r²SCAN+U run on NiCoIr2O6 (I41/amd) (remark: the magnetic order is undecided) finished: net magnetic moment = 0.30 μB per atom
r2SCAN run on K2Pd3Ge (R-3m) finished: net magnetic moment = 0.00 μB per atom
r2SCAN run on Lu2RuO6 (Pbca) finished: net magnetic moment = 0.00 μB per atom
r²SCAN+U run on CuCoInO4 (R3m) finished: net magnetic moment = 0.04 μB per atom
r²SCAN+U run on LiHg2Ni4AlO8 (P2/m) finished: net magnetic moment = 0.00 μB per atom
r2SCAN run on Ti3Se4 (P63/m) finished: net magnetic moment = 0.01 μB per atom
vdW-DF-cx run on GaSe (P21/c) finished: net magnetic moment = 0.00 μB per atom
r2SCAN run on ZnPtO2 (P42/m) finished: net magnetic moment = 0.00 μB per atom
r2SCAN run on Ti2FeCoSi (P1) (remark: the magnetic order is undecided) finished: net magnetic moment = 0.42 μB per atom
r2SCAN run on TiP (F-43m) finished: net magnetic moment = 0.00 μB per atom
r²SCAN+rVV10 run on MnGeS3 (P-4) finished: net magnetic moment = 0.00 μB per atom
r²SCAN+U run on CuCoO2 (R-3m) finished: net magnetic moment = 0.00 μB per atom
r²SCAN+rVV10 run on GeMo2O7 (P21/c) finished: net magnetic moment = 0.00 μB per atom
r²SCAN+rVV10 run on CoBTe3 (P-3) (remark: the magnetic order is undecided) finished: net magnetic moment = 0.20 μB per atom
r²SCAN+U run on ZnNi2O4 (I41/a) finished: net magnetic moment = 0.29 μB per atom
r2SCAN run on YZn2MoO6 (P21/c) finished: net magnetic moment = 0.00 μB per atom
r2SCAN run on CaSO4 (P-6) finished: net magnetic moment = 0.00 μB per atom
r2SCAN run on Mn2PtAl (P63/mmc) finished: net magnetic moment = 1.19 μB per atom
r2SCAN run on Hg2SiOF6 (Fd-3m) finished: net magnetic moment = 0.00 μB per atom
r2SCAN run on Cu3IrO5 (P2/m) finished: net magnetic moment = 0.00 μB per atom
r2SCAN run on Ta3V (Pmm2) finished: net magnetic moment = 0.00 μB per atom
r²SCAN+U run on TiO (Pm-3m) finished: net magnetic moment = 0.10 μB per atom
r²SCAN+U run on Cu3WO5 (C2/m) finished: net magnetic moment = 0.00 μB per atom
r2SCAN run on ZnGa2TiO6 (R-3m) finished: net magnetic moment = 0.00 μB per atom
r2SCAN run on Hf2VAu (Imm2) (remark: the magnetic order is undecided) finished: net magnetic moment = 0.14 μB per atom
r²SCAN+rVV10 run on Zr2WO7 (Pc) finished: net magnetic moment = 0.00 μB per atom
r²SCAN+rVV10 run on SO2 (Aea2) finished: net magnetic moment = 0.00 μB per atom
r2SCAN run on L12 Fe3Pt (Pm-3m) finished: net magnetic moment = 2.34 μB per atom [lab value: saturation moment per atom = 2.2 μB (Cu3Au (L1_2) type, ordered, extrapolated to 0 K, magnetization)]
r2SCAN run on VZnC (P-3) finished: net magnetic moment = 0.00 μB per atom
PBEsol run on NiPdAu3 (Cm) finished: net magnetic moment = 0.00 μB per atom
r²SCAN+rVV10 run on InSbO3 (P-43m) finished: net magnetic moment = 0.00 μB per atom
r2SCAN run on Ba2MgMn2Zn5Ge2As2 (I4/mmm) finished: net magnetic moment = 0.00 μB per atom